Calculations on CaGeF6 (R-3) with r2SCAN yield a self-trapping energy for holes of 2.02 eV and a hole polaron level above the VBM of 4.77 eV.
Calculations on O₄Tl₂W (C2, no. 5) with r2SCAN+rVV10 yield a volumetric mass density of 8.29 g/cm3, a signed distance to the hull of all other phases (positive above) of -10 meV/atom and a cohesive energy (E_coh) of 5.26 eV atom⁻¹. When O4Tl2W (hexagonal) is measured, the density is 7.854 g/cm³.
Calculations on Mg3Ag (P63/mmc) with r2SCAN yield a ΔH_f of -0.11 eV atom⁻¹.
Calculations on Cl₂N₂NaZr₂ (R3̄m, no. 166) with r2SCAN yield a net magnetic moment μ of 0.00 μB/atom.